In4 N1 P3 (Amm2, No. 38)
functional: DFT-PBEsol
lowest optical phonon at the zone centre (negative if imaginary): 46.55 cm⁻¹

Zr2MoPd (P4/mmm), on the lattice of Ta2MoPd
functional: PET-MAD-S 1.6 (machine-learned potential)
lowest optical phonon at the zone centre (negative if imaginary): 121.9 cm⁻¹

Ir1 Nb1 Pb1 (F-43m, No. 216)
functional: DFT-PBEsol
lowest optical phonon at the zone centre (negative if imaginary): 157.8 cm⁻¹
mean lattice thermal conductivity at 300 K: 12.05 W/(m K)
mean lattice thermal conductivity at 300 K with a single isotope of each element: 12.09 W/(m K)
birefringence (extraordinary less ordinary index): 0.000

Ca3AlAsO3 (P63/mmc)
functional: r2SCAN+D4
lowest optical phonon at the zone centre (negative if imaginary): -199.9 cm⁻¹
mean electronic relative permittivity: 5.427
long-wavelength refractive index (mean over directions): 2.330

Ba1 Cu4 P2 (Cmmm, No. 65)
functional: DFT-PBEsol
lowest optical phonon at the zone centre (negative if imaginary): 72.38 cm⁻¹

BiSc3S2Te4 (R3m)
functional: rVV10
lowest optical phonon at the zone centre (negative if imaginary): 17.87 cm⁻¹

S1 Te1 (P1, No. 1), (001) in-plane biaxial strain of -3%
functional: DFT (r2SCAN)
remark: doubtful: it relaxed to a cell whose proportions differ from the given one's by over 8%
lowest optical phonon at the zone centre (negative if imaginary): 49.48 cm⁻¹
mean electronic relative permittivity: 10.98
long-wavelength refractive index (mean over directions): 3.313

ThCr2Si2-type BaRh2As2 (I4/mmm)
functional: DFT-PBEsol
lowest optical phonon at the zone centre (negative if imaginary): 84.09 cm⁻¹

K2NiF4-type Ca2SiO4, +1.5% [001]/[100] shear strain
functional: MACE-MPA-0 (machine-learned potential)
lowest optical phonon at the zone centre (negative if imaginary): 181.1 cm⁻¹

Mg2C3 (C2/m)
functional: DFT-PBEsol
lowest optical phonon at the zone centre (negative if imaginary): 229.7 cm⁻¹

Ag2 Zn3 (R-3m, No. 166)
functional: DFT-PBEsol
lowest optical phonon at the zone centre (negative if imaginary): 92.10 cm⁻¹

O2 Se1 (Pmc21, No. 26), [010] axis strained uniaxially by +3%
functional: HSE06+D3
lowest optical phonon at the zone centre (negative if imaginary): 34.65 cm⁻¹

Ca1 Ga2 Ni1 Pt1 (I-4m2, No. 119)
functional: hybrid DFT (HSE06)
lowest optical phonon at the zone centre (negative if imaginary): 110.8 cm⁻¹

Co2 Pd1 Pt1 (P4mm, No. 99), in the unit cell of FeCo2Pd
functional: DFT (r2SCAN)
remark: doubtful: it relaxed to a cell whose proportions differ from the given one's by over 8%
lowest optical phonon at the zone centre (negative if imaginary): 118.4 cm⁻¹

As1 Ba4 P11 (P1, No. 1)
functional: DFT-PBEsol
lowest optical phonon at the zone centre (negative if imaginary): 53.08 cm⁻¹

Cl6 Hg1 Pt1 (C2/m, No. 12), [001] axis strained uniaxially by +3%
functional: rVV10
lowest optical phonon at the zone centre (negative if imaginary): 45.01 cm⁻¹